DFT results

Compound & Symmetry & Case & Theory & Remark & Distance from the Li atom to its nearest neighbour, N (charge -1) [Å] & Distance from the Li atom to its nearest neighbour, N (charge -3) [Å] \\
\hline
monoclinic Al7BN8 & #8 & interstitial lithium (Li_i), ordered phase of the alloy & DD-RSH-CAM & this charge state isn't settled & 1.80 & 1.82 \\